DFT results

Formula; Symmetry; Theory; Result
monoclinic C10H13N5O4; P2_1; r2SCAN+rVV10; "mean Bader basin volume V_Bader of C 7.8 Å^3; mean Bader basin volume V_Bader of H 5.3 Å^3; mean Bader basin volume V_Bader of O 17.6 Å^3; mean Bader basin volume V_Bader of N 12.4 Å^3"
rhombohedral NiIr2Sn4; R-3m; r2SCAN meta-GGA; "mean Bader basin volume V_Bader of Ni 14.0 Å^3; mean Bader basin volume V_Bader of Ir 23.1 Å^3; mean Bader basin volume V_Bader of Sn 19.4 Å^3"
RbLiPuTe3; Cmcm; r2SCAN+rVV10; "mean Bader basin volume V_Bader of Rb 29.3 Å^3; mean Bader basin volume V_Bader of Li 3.8 Å^3; mean Bader basin volume V_Bader of Pu 22.2 Å^3; mean Bader basin volume V_Bader of Te 49.5 Å^3"
C22H18O8; P-1; r2SCAN+rVV10; "mean Bader basin volume V_Bader of C 9.7 Å^3; mean Bader basin volume V_Bader of H 4.7 Å^3; mean Bader basin volume V_Bader of O 17.2 Å^3"